Formula & Symmetry & Case & Method & Remark & Result & lab value \\
\hline
SiGe & P3m1 & +2% uniaxial strain along [0001] & PW91 & - & computed minimum direct energy gap 0.733 eV & - \\
cubic barium metatitanate & No. 221 & uniaxial strain ∥ [001]: -1% & DFT-LDA & - & density 6.304 g/cm³; average nearest-neighbor distance 2.132 Å; smallest first-neighbour distance of barium 2.784 Å; longest Ba–neighbour distance in the first coordination sphere 2.802 Å; average strain perpendicular to the loading direction 0.262 % & unstrained BaTiO3 (cubic, Pm-3m): density 6.017 g/cm³ (above 393 K) \\
ZnNaP & No. 129 & - & GGA-PBEsol & - & compression modulus 48 GPa & - \\
Zn2NaKF6 & No. 225 & uniaxial strain ∥ [001]: +1.5% & LAK & doubtful & mh* (harmonic average over directions) 1.156 m0 & - \\
Zr3HfSe6S2 & - & 2D sheet & GGA-PBE & - & EA 5.23 eV & - \\
AlRuBi2O6 & No. 148 & - & GGA-PBEsol & - & average DOS within approximately ±0.2 eV of the Fermi level 0.441 states/eV per atom; spin polarization ratio near the Fermi energy -86.31 %; maximum site-projected spin moment 0.718 Bohr magnetons & - \\
LiPSe2 & Cc & - & GGA-PBE & - & density 3.696 g/cm³; average nearest-neighbor distance 2.399 Å; lattice constant a 12.33 Å; cell length b 5.569 Å; cell parameter along the c axis 5.535 Å; ∠(a, c) of the conventional cell 112.2 deg & - \\
SnRbCsF6 & No. 156 & - & GGA-PBEsol & doubtful & mh* (harmonic average over directions) 8.163 m0 & - \\
TaNbSi2C4 & P3m1 & P3m1 order with 20% unlike pairs & r2SCAN meta-GGA & - & average DOS within approximately ±0.4 eV of the Fermi level 0.257 states/eV per atom & - \\
Ga2BaB2 & No. 139 & - & GGA-PBE & - & cell volume per atom 17.5 Å³/atom & - \\
GeSiO4 & No. 65 & shear strain of +1.5% between the [010] and [100] directions & rSCAN & - & computed minimum direct energy gap 3.366 eV & - \\
zincblende cadmium(II) selenide & No. 216 & - & GGA-PBEsol & - & lattice constant a 6.090 Å; density 5.628 g/cm³; average nearest-neighbor distance 2.637 Å; smallest first-neighbour distance of cadmium 2.637 Å; longest Cd–neighbour distance in the first coordination sphere 2.637 Å & a = 6.05 Å (sphalerite, 298 K), density 5.74 g/cm³ (zincblende, 300 K) \\
Sb2WO6 & No. 41 & -2% isotropic strain within the (001) plane & DFT-LDA & - & E(ε) − E(0) 7.375 meV/atom; average in-plane stress (σxx + σyy)/2 (tensile > 0) -4.653 GPa & - \\
AlGaO3 & No. 160 & - & GGA-PBE & - & CBM effective mass 0.28 m0 & - \\
Ni2Co2Zr3Sr3 & No. 8 & +1% isotropic strain within the (100) plane & GGA-PBEsol & - & longest Sr–neighbour distance in the first coordination sphere 3.262 Å; out-of-plane strain normal to (100) -0.639 % & - \\
NaK2Cl3 & No. 156 & P3m1-ordered, unlike-pair fraction 33% & SevenNet-l3i5 (machine-learned potential) & - & cell volume per atom 29.1 Å³/atom & - \\
Al4CaSrSi4 & No. 10 & - & MACE-MPA-0 (machine-learned potential) & - & modulus of rigidity (Hill average) 31.31 GPa; E_Hill 80.13 GPa & - \\
wurtzite AlN & P63mc & at 12 GPa & DFT-LDA & - & mean high-frequency relative permittivity 4.446; directionally averaged long-wavelength refractive index 2.109; birefringence (ne − no) 0.053 & AlN (P63mc) at ambient pressure: electronic permittivity 4.6, refractive index 2.043 (extrapolated to infinite wavelength) \\
tantalum(IV) selenide & - & 2D sheet, uniaxial strain of -2% in the sheet plane, transverse to the shortest primitive vector & PET-MAD-S 1.6 (machine-learned potential) & without LO-TO splitting & highest phonon wavenumber at q = 0 (without LO–TO splitting) 261 cm⁻¹ & - \\
platinum digermanide & No. 58 & -2% isotropic strain within the (001) plane & GGA-PBEsol & - & average DOS within approximately ±0.2 eV of the Fermi level 0.393 states/eV per atom; E(ε) − E(0) 10.62 meV/atom; average in-plane stress (σxx + σyy)/2 (tensile > 0) -4.501 GPa & - \\
Lu4Ti3O12 & R-3 & - & WC & - & computed minimum direct energy gap 2.690 eV & - \\
Sn3Ag12Sb & No. 25 & - & GGA-PBEsol & - & ΔEf -0.04 eV/atom & - \\
Rh3LaB & No. 221 & - & r2SCAN meta-GGA & - & average DOS within approximately ±0.2 eV of the Fermi level 0.705 states/eV per atom & - \\
In3Au2Co & No. 156 & - & GGA-PBEsol & - & cell volume per atom 19.3 Å³/atom & - \\
wurtzite gallium monophosphide & - & - & GGA-PBE & doubtful & ε(0) 12.5 & GaP (zincblende, F-43m): static permittivity 11.1 (298 K) \\
Mo7Ti & No. 10 & - & r2SCAN meta-GGA & - & computed band gap 0.00 eV & - \\
half-Heusler FeTaSb & No. 216 & - & GGA-PBEsol & - & cell volume per atom 17.1 Å³/atom & - \\
ReNbS3Te & No. 156 & - & MACE-MPA-0 (machine-learned potential) & doubtful: it includes the strain energy of another functional's geometry & ΔEf -0.51 eV/atom & - \\
VTi2CN2 & No. 12 & -0.5% isotropic strain within the (100) plane & LAK & - & average DOS within approximately ±0.4 eV of the Fermi level 0.403 states/eV per atom & - \\
rutile TiO2 & P42/mnm & -0.8% uniaxial strain along [001] & GGA-PBE & doubtful & lowest optical phonon frequency at Γ (imaginary shown as negative) -65.55 cm⁻¹ & - \\
lithium nickel dioxide & No. 12 & +4.5% isotropic strain within the (100) plane & MACE-MPA-0 (machine-learned potential) & - & cell volume per atom 9.2 Å³/atom & - \\
BST 50/50 & No. 44 & +3.6% isotropic strain within the (010) plane & GGA-PBE & - & lattice constant a 5.899 Å; cell length b 7.740 Å; cell parameter along the c axis 5.939 Å; density 5.104 g/cm³; average nearest-neighbor distance 2.033 Å; smallest first-neighbour distance of barium 2.765 Å & - \\